{"compound": "orthorhombic Sr2CuO3 (distrontium cuprate)", "space_group": "Immm", "system": "+2.4% biaxial strain in the (001) plane, other dimensions held", "method": "DFT-LDA", "electronic density of states near the Fermi level (within about 0.2 eV) [states/eV per atom]": 0.119}
{"compound": "cubic InAuSn", "space_group": "F-43m", "method": "OFR2", "electronic density of states near the Fermi level (within about 0.2 eV) [states/eV per atom]": 0.335, "Fermi velocity averaged over the Fermi surface [10⁵ m/s]": 10.71}
{"compound": "monoclinic BaZnF5", "space_group": "C2/c", "method": "r2SCAN meta-GGA", "E_f [eV/atom]": -2.83}
{"compound": "ZrRhAuZn", "space_group": "I-4m2", "method": "TM", "remark": "doubtful: it includes the strain energy of another functional's geometry", "E_f [eV/atom]": -0.55}
{"compound": "tetragonal YPdZnGe2", "space_group": "I-4m2", "system": "on the lattice of YPdZnSi2", "method": "r2SCAN meta-GGA", "calculated energy gap [eV]": 0.00}
{"compound": "cubic HfTiRu2", "space_group": "Fm-3m", "system": "-1.2% biaxial strain in the (001) plane", "method": "mBEEF", "cell volume per atom [Å³ per atom]": 15.1}
{"compound": "trigonal CaScCu2Ge2", "space_group": "P-3m1", "method": "r2SCAN meta-GGA", "cell parameter a [Å]": 4.213, "lattice constant c [Å]": 7.101, "mass per unit volume [g/cm³]": 5.437, "average nearest-neighbor distance ⟨d_NN⟩ [Å]": 2.618}
{"compound": "rhombohedral VN2S6", "space_group": "R3", "method": "r2SCAN+D3(BJ)", "calculated energy gap [eV]": 0.00}